r²SCAN predicts that Bi$_2$Rh$_2$O$_7$ [No. 227] has a perceptual lightness L* of 51, a CIE a* of -4, a color parameter b* of -14 and a chroma (C*$_{ab}$) of 15.